r2SCAN on HSE06 geometries gives the (V$_{Ga}$ + Mn$_{Ga}$) complex in GaN (charge +1, spin 2, about C1 symmetry, nucleus: Mn with 4 N at 1.68 to 1.86 Å, part of the defect and with the most spin) (remark: not checked against measurements; a state with opposed spins is lower; the ground state is unsure) a nuclear quadrupole coupling constant of ⁵⁵Mn of -26.8 MHz.
PBEsol on HSE06 geometries predicts that Mn on Hf's site in HfSiO4 (I41/amd) (charge -1, spin 2, about C2v symmetry, nucleus: Mn with 6 O at 1.97 to 2.22 Å, part of the defect and with the most spin) (remark: not checked against measurements) has a nuclear quadrupole coupling constant of ⁵⁵Mn of 46.7 MHz.